Simulation summary

Task: estimate the DFT-PBEsol result for NbCrPt6 (space group P-6m2) (remark: doubtful: two programs disagree under PBEsol).
Answer: enthalpy of formation -0.42 eV per atom

Q: What does DFT-PBEsol give for CaNiO2 (space group P4/mmm)?
A: The enthalpy of formation is -1.69 eV per atom.

Q: What does DFT-r2SCAN give for ordered Sr0.25Ba0.75TiO3 (space group Amm2)?
A: The enthalpy of formation is -3.46 eV per atom.

Task: estimate the SevenNet-0 (machine-learned potential) result for Zr5Ni2Au (space group P-4m2).
Answer: enthalpy of formation -0.22 eV per atom

Task: estimate the DFT-PBEsol result for W2ZnC (space group R-3m).
Answer: enthalpy of formation 0.16 eV per atom

Task: estimate the DFT (LDA) result for MgNiN (space group P4/mmm) (remark: doubtful: it includes the strain energy of another functional's geometry).
Answer: enthalpy of formation -0.58 eV per atom

Task: estimate the TM result for MnPt2Ni3 (space group Pmmm) (remark: doubtful: it includes the strain energy of another functional's geometry).
Answer: enthalpy of formation -0.11 eV per atom

Task: estimate the N12 result for Ir2Ta (space group Pnma).
Answer: enthalpy of formation -0.61 eV per atom

Task: estimate the DFT-PBEsol result for CaNi3CuB (space group P6/mmm).
Answer: enthalpy of formation -0.35 eV per atom

Task: estimate the PET-OMat-S (machine-learned potential) result for Cu3AsSe4 (space group Pm).
Answer: enthalpy of formation -0.10 eV per atom
In the lab, Cu3AsSe4 (I-42m) shows a formation enthalpy of -157.2 kJ/mol (298 K, EMF).

Task: estimate the optB86b-vdW result for AlTaNi2 (space group P4/mmm) (remark: doubtful: it includes the strain energy of another functional's geometry).
Answer: enthalpy of formation -0.44 eV per atom

Q: What does DFT (LDA) give for ScMnPt2 (space group P4/mmm)?
A: The enthalpy of formation is -0.73 eV per atom.

Q: What does SevenNet-0 (machine-learned potential) give for Rh3AgCu4 (space group Cm)?
A: The enthalpy of formation is 0.11 eV per atom.

Q: What does DFT (LDA) give for Sr2Mo3O8 (space group C2/m) (remark: doubtful: it includes the strain energy of another functional's geometry)?
A: The enthalpy of formation is -2.60 eV per atom.

Q: What does MACE-MPA-0 (machine-learned potential) give for Zr4Ti2NbBi (space group Amm2)?
A: The enthalpy of formation is -0.03 eV per atom.

Q: What does DFT-r2SCAN give for NaCaSbCl6 (space group P312)?
A: The enthalpy of formation is -1.80 eV per atom.